wurtzite gallium nitride (#186), In_Ga–Li_Ga complex, charge -1, spin 1/2, about Cs symmetry, nucleus: Ga with 4 N at 1.93 to 1.96 Å, 1.94 Å from the atom with the most spin, mean of 2 alike / hybrid DFT (HSE06) (remark: the isotropic part lacks core polarization) / ⁶⁹Ga isotropic hyperfine coupling -92.8 MHz / b(⁶⁹Ga) (axial hf term, A∥ = a + 2b) -0.57 MHz